Computed values

Calculations on TaMo2 intermetallic (Fd-3m, #227) with PET-OMAD-S (machine-learned potential) yield an incompressibility of 232 GPa.
Calculations on CoCu8 intermetallic (I4/mmm, #139) with MEAM (force field) yield an incompressibility of 148 GPa.
With MACE-MPA-0 (machine-learned potential), we obtain for Ni2CuAl intermetallic (R-3m, #166) an incompressibility of 157 GPa.
With r2SCAN meta-GGA, we obtain for VCrFe2 intermetallic (F-43m, #216) (remark: doubtful) an incompressibility of 163 GPa.
Calculations on HgSbAs (R3m) with GGA-PBEsol yield an incompressibility of 28 GPa.
Calculations on La2IrRu2Ni intermetallic (C2/m, #12) with SevenNet-l3i5 (machine-learned potential) yield an incompressibility of 132 GPa.
With PET-OMat-S (machine-learned potential), we obtain for Sr2GeS4 (Fddd) an incompressibility of 36 GPa.
Calculations on the cesium lanthanum telluride CsLaTe2 (R-3m, #166) with SevenNet-0 (machine-learned potential) yield an incompressibility of 20 GPa.